Within r2SCAN, FePd₄Au in Pmmm is found to have a magnetization of 0.55 T and a spin polarization at the Fermi level of -49 %. TiCrRhZn in F4̄3m was studied in r2SCAN, where its magnetization equals 0.62 T and its spin polarization at the Fermi level equals 100 %. BaAgSn in P6₃/mmc was studied in r2SCAN, where its magnetization equals 0.029 T and its spin polarization at the Fermi level equals -60 %. Within r2SCAN+U, Rb₂UBr₅F in Cm is found to have a magnetization of 0.072 T.